First-principles data

formula & space group & method & mean atomic volume [Å^3/atom] \\
\hline
orthorhombic V₂W₂O₁₁ & Cmm2 & r2SCAN+U & 13 \\